First-principles data

PBEsol gives arsenopyrite iron arsenide sulfide ((100) biaxial strain, ε_∥ = +2%, ε_⊥ = 0) a mean nearest-neighbor separation of 2.253 Å, a smallest first-neighbour distance of arsenic of 2.394 Å and a longest As bond length in the first coordination shell of 2.429 Å.
PBE predicts that the barium lead tin oxide Ba₂PbSnO₆ (P4/mmm) ((001) biaxial strain, ε_∥ = +3%, ε_⊥ = 0) has a mean nearest-neighbor separation of 2.323 Å, a smallest first-neighbour distance of tin of 2.053 Å and a longest Sn bond length in the first coordination shell of 2.201 Å.
PBEsol predicts that tungstia (P4/nmm) (remark: doubtful) has a mean nearest-neighbor separation of 1.837 Å and a smallest separation between any tungsten atom and another atom of 1.772 Å.
PBEsol gives InAlO3 (R-3c) (on the lattice of YAlO3) a mean nearest-neighbor separation of 1.956 Å and a mean bond length between the In site and its 3 nearest neighbours of 2.088 Å.
PBE gives the palladium indium antimonide Pd₂InSb (P2₁) (in the Ni₂InSb lattice) a mean nearest-neighbor separation of 2.624 Å and a mean bond length between the Pd site and its 7 nearest neighbours of 2.711 Å.
r²SCAN+rVV10 predicts that CdGeO2 (P4/nmm) (on the lattice of CdSnO2) has a mean nearest-neighbor separation of 2.196 Å and a mean bond length between the Ge site and its 4 nearest neighbours of 2.195 Å.
rev-vdW-DF2 gives Mn₂AsP₂ (P6₃/mmc) (in the Mn₂SbP₂ lattice) a mean nearest-neighbor separation of 2.358 Å and a mean bond length between the As site and its 6 nearest neighbours of 2.567 Å.
r²SCAN predicts that a sheet of SiP (+2% biaxial strain in its plane) has a mean nearest-neighbor separation of 2.277 Å, a thickness excluding van der Waals radii of 4.584 Å, a smallest first-neighbour distance of silicon of 2.270 Å and a longest Si bond length in the first coordination shell of 2.387 Å.
PBE predicts that RhCu (Pmma) (+2.4% uniaxial strain along [010], other dimensions held) has a mean nearest-neighbor separation of 2.617 Å, a smallest first-neighbour distance of copper of 2.610 Å and a longest Cu bond length in the first coordination shell of 2.750 Å.
PBE predicts that beta-Ge3N4 (P63/m) (+2% biaxial strain in the (0001) plane, other dimensions held) has a mean nearest-neighbor separation of 1.880 Å, a smallest first-neighbour distance of germanium of 1.879 Å and a longest Ge bond length in the first coordination shell of 1.899 Å.
PBE predicts that LaTaO4 (P2/c) (+6.75% shear strain between [001] and [010]) has a mean nearest-neighbor separation of 2.016 Å, a smallest first-neighbour distance of tantalum of 1.884 Å and a longest Ta bond length in the first coordination shell of 2.287 Å.
PBE predicts that the tantalum niobium molybdenum carbide Ta₂NbMo₂C₅ (I4/mmm) ((001) biaxial strain, ε_∥ = -3%, ε_⊥ = 0) has a mean nearest-neighbor separation of 2.150 Å, a smallest first-neighbour distance of molybdenum of 2.149 Å and a longest Mo bond length in the first coordination shell of 2.246 Å.
PBEsol gives ordered In₀.₈Al₀.₂As (R3m) (in the In₄AlP₅ lattice) a mean nearest-neighbor separation of 2.490 Å and a mean bond length between the As site and its 4 nearest neighbours of 2.512 Å.
PBEsol gives Ga4AsSb3 (R3m) (+4.5% biaxial strain in the (0001) plane, other dimensions held) a mean nearest-neighbor separation of 2.631 Å, a smallest first-neighbour distance of gallium of 2.484 Å and a longest Ga bond length in the first coordination shell of 2.711 Å.
PBE predicts that a sheet of HfTaTe4 (+2% biaxial strain in its plane) has a mean nearest-neighbor separation of 2.847 Å, a thickness excluding van der Waals radii of 3.567 Å, a smallest first-neighbour distance of hafnium of 2.889 Å and a longest Hf bond length in the first coordination shell of 2.891 Å.
PBEsol gives Ga3AlO6 (R3) (+1.5% uniaxial strain along [0001], other dimensions held) a mean nearest-neighbor separation of 1.916 Å, a smallest first-neighbour distance of oxygen of 1.891 Å and a longest O bond length in the first coordination shell of 2.111 Å.
PBE predicts that GaAl₃P₂N₆ (P3m1) (in the GaAl₃B₂N₆ lattice) has a mean nearest-neighbor separation of 1.785 Å and a mean first-shell distance ⟨R⟩ for the P site of 1.666 Å.
PBE+D3(BJ) gives BiIn₂SbTe₆ (R3m) ((001) biaxial strain, ε_∥ = +2%, ε_⊥ = 0) a mean nearest-neighbor separation of 3.023 Å, a smallest first-neighbour distance of indium of 2.933 Å and a longest In bond length in the first coordination shell of 3.166 Å.
PBE predicts that Sc2InN3 (P-3m1) (+3.6% shear strain between [0001] and [1-100]) has a mean nearest-neighbor separation of 2.245 Å, a smallest first-neighbour distance of nitrogen of 2.220 Å and a longest N bond length in the first coordination shell of 2.365 Å.
PBEsol gives the ruthenium cobalt platinum silicide RuCoPtSi₆ (P3m1) (strained +1.5% in shear between [11̄00] and [0001]) a mean nearest-neighbor separation of 2.344 Å, a smallest first-neighbour distance of cobalt of 2.235 Å and a longest Co bond length in the first coordination shell of 2.373 Å.
PBE predicts that ordered Ge₀.₁Si₀.₉ (I4̄) (in the SnSi₉ lattice) has a mean nearest-neighbor separation of 2.408 Å and a mean bond length between the Ge site and its 4 nearest neighbours of 2.457 Å.
PBEsol gives a sheet of HfSeTe a mean nearest-neighbor separation of 2.737 Å, a thickness excluding van der Waals radii of 3.508 Å, a length of lattice vector a of 3.721 Å and a mean bond length between the Hf site and its 6 nearest neighbours of 2.777 Å.
PBE predicts that ScTlSeTe (R3m) (in the ErTlSeTe lattice) has a mean nearest-neighbor separation of 3.041 Å and a mean bond length between the Sc site and its 6 nearest neighbours of 2.924 Å.
PBEsol predicts that the strontium mercury cadmium germanide Sr₄HgCdGe₂ (R3̄m) ((112̄0) biaxial strain, ε_∥ = -3%, ε_⊥ = 0) has a mean nearest-neighbor separation of 3.235 Å, a smallest first-neighbour distance of germanium of 3.229 Å and a longest Ge bond length in the first coordination shell of 3.331 Å.